DFT results

crystal; case; functional; remark; kB T² d ln k_des/dT for the gaseous product at 250 °C [eV]; log10 of the desorption rate constant of the gaseous product in s⁻¹ at 250 °C
(0001)-oriented hexagonal La₂O₃ with a hydroxyl-terminated surface carrying 10.0 OH sites per nm²; "reaction [C6H6N]* + HfCl4 → Cl* + [C6H6N]HfCl3 at a full inhibitor layer of aniline (bound by aniline + OH* → C6H6N* + H2O; 3.3 per nm²), cell footprint 1.20 nm², gas pressure set to 10 Pa"; transition-state theory on HSE06-D3(BJ)//r²SCAN+rVV10; "not checked against measurements; in the adsorbed product the ligand only bridges to the surface; other bonds change too; the slab has a lower form; the surface has many forms, and lower ones may exist; with estimated vibrations"; 1.66; 4.7